| Formula | Symmetry | Case | Method | Remark | VBM depth below vacuum [eV] | experiment |
|---|---|---|---|---|---|---|
| monoclinic barium arsenide (BaAs$_2$) | Pc | (001) facet, terminated by BaAs over As, from the bulk band edges | hybrid DFT (HSE06) | - | 4.19 | - |
| monoclinic zinc tantalum oxide (Zn$_3$Ta$_2$O$_8$) | C2/c | (110) facet, terminated by 2 O over Zn, from the bulk band edges | DFT (r2SCAN) | - | 7.66 | - |
| (111) monoclinic GeSnSr$_2$Te$_4$ surface | P2/m | terminated by GeSnSr2Te4 over GeSnSr2Te4, from the bulk band edges | hybrid DFT (HSE06) | - | 4.38 | - |
| MgZnMnF6 | P-31c | (10-10) surface, ending in half a plane of Mn2F4 over MgZnF4, from the bulk band edges | r²SCAN+U | - | 6.37 | - |
| (110) triclinic C$_{10}$H$_{10}$N$_8$Ni surface | P-1 | terminated by H over half a layer of C$_6$H$_4$N$_6$, C, HN, C, H, Ni, H, N, CHN, H, CH, C$_3$HN$_2$, C$_3$HN$_2$, CH, H, CHN, N, H, Ni, H, C, HN, C, H, C$_6$H$_4$N$_6$, H, C and N, from the bulk band edges | hybrid DFT (HSE06) | - | 6.37 | - |
| BaPr2MnS5 | I4/mcm | (101) surface, ending in Pr over S, from the bulk band edges | DFT (r2SCAN) | 4f levels left out | 4.17 | - |
| triclinic lanthanum copper manganese sulfide (La$_4$Cu$_6$MnS$_{10}$) | P-1 | (1-13) facet, terminated by half a layer of S over half a layer of S and La, from the bulk band edges | hybrid DFT (HSE06) | - | 5.64 | - |
| (01-11) beta-copper(I) iodide surface | P-3m1 | terminated by Cu over I, from the bulk band edges | r²SCAN+rVV10 | - | 5.23 | CuI (F-43m): ionisation energy = 6 eV (photoemission threshold) |
| (100) monoclinic NSbSr$_2$Zn surface | P2$_1$/m | terminated by N over 2 Sr, from the bulk band edges | r²SCAN+rVV10 | - | 2.21 | - |
| Cu3Ga2(SeO3)6 | P21/c | (010) surface, ending in Cu (out of CuGa2) over 3 O (out of 4 O), SeO, Cu, SeO (out of Se2O), 2 O, half a plane of O and Se2O, from the bulk band edges | DFT (r2SCAN) | - | 6.50 | - |
| (010) wurtzite-derived Mg$_2$N$_3$Sb surface | - | terminated by Mg2N3Sb over Mg2N3Sb, from the bulk band edges | hybrid DFT (HSE06) | - | 5.86 | - |
| ZnIn2SnSb4 | I-42m | (110) surface, ending in Sb over 2 In, from the bulk band edges | r²SCAN+rVV10 | - | 4.61 | - |
| (100) cubic Ta-Ni-Ga compound TaNiGa surface | F-43m | terminated by Ni over TaGa, from the bulk band edges | DFT (r2SCAN) | - | 4.88 | - |
| (100) orthorhombic aluminum titanate surface | Cmc2$_1$ | terminated by Al$_2$TiO$_5$ over Al$_2$TiO$_5$, from the bulk band edges | DFT (r2SCAN) | - | 7.13 | - |
| tetragonal calcium palladium fluoride (CaPdF$_4$) | I4/mcm | (100) facet, terminated by 2 F over CaPd, from the bulk band edges | DFT (r2SCAN) | - | 6.94 | - |
| (021) monoclinic ordered In$_{0.125}$Ga$_{0.875}$N surface | Cm | terminated by Ga$_4$N$_3$ over N, from the bulk band edges | hybrid DFT (HSE06) | - | 6.42 | - |